First-principles data

At the PBEsol level, rhodium monoboride (Immm) shows an electron-phonon coupling constant λ of 0.649 and an electrons' mean free path at 300 K of 3.757 nm. According to r2SCAN, MnP-type nickel monosilicide (+1.5% uniaxial strain along [010]) has an electron-phonon coupling constant λ of 0.206 and an electrons' mean free path at 300 K of 15.87 nm. At the r2SCAN level, Nb3TiC4 (niobium titanium carbide) (Cmmm) shows an electron-phonon coupling constant λ of 0.783 and an electrons' mean free path at 300 K of 3.919 nm. At the PBEsol level, the W-Cu compound W7Cu (C2/m) (on the lattice of W7Ag) shows an electron-phonon coupling constant λ of 0.326 and an electrons' mean free path at 300 K of 8.853 nm. At the r2SCAN level, the W-Mo-Ir-Pt compound WMoIrPt (Pmmm) shows an electron-phonon coupling constant λ of 0.465 and an electrons' mean free path at 300 K of 8.746 nm. According to r2SCAN, Nb2CN (Pmma) has an electron-phonon coupling constant λ of 0.642 and an electrons' mean free path at 300 K of 4.281 nm. According to r2SCAN, the Hf-Ni-Au compound HfNi4Au (F-43m) has an electron-phonon coupling constant λ of 0.140 and an electrons' mean free path at 300 K of 10.34 nm. At the r2SCAN level, Li2AuSi (F-43m) shows an electron-phonon coupling constant λ of 0.454 and an electrons' mean free path at 300 K of 10.65 nm.